| Formula | Symmetry | Method | Remark | Result |
|---|---|---|---|---|
| Rh₃CuB₂ | Ibam | r2SCAN | - | width of hyperbolic range 0.00 eV; mean interband ε2 from 800 to 2500 nm 36 |
| Ti₂VCo₃ | P3̄m1 | r2SCAN | - | states at the Fermi level per eV per atom of its element (Ti 3d) 0.74; states at the Fermi level per eV per atom of its element (V 3d) 1.32; states at the Fermi level per eV per atom of its element (Co 3d) 0.26 |
| Li₂GdTmF₈ | I4̄ | r2SCAN | 4f levels left out | calculated band gap 6.56 eV |
| BiFeIrO₆ | P3̄1c | r²SCAN+U | - | magnetisation 0.11 T; spin polarisation at Fermi level -97 % |
| CsRb₂VCl₆ | P2₁/m | r²SCAN+U+rVV10 | - | quadrupole coupling size (V) 9.25 MHz; highest NQR line (V) 1.94 MHz |
| Cr₄Al₁₁ | P1̄ | r2SCAN | - | log moment slope with log volume 2.29; hydrostatic bulk modulus 97.8 GPa |
| BiW₂O₂Cl₈ | P1̄ | r²SCAN+U+rVV10 | - | field gradient Vzz (Bi) -48.1 ×10²¹ V/m²; field gradient's asymmetry (Bi) 0.31; quadrupole coupling size (Bi) 491 MHz; highest NQR line (Bi) 81.2 MHz |
| CsH₃PO₃F | P2₁/c | r²SCAN+rVV10 | - | energy above hull 8 meV/atom; cohesive energy 4.11 eV/atom; density 3.24 g/cm³ |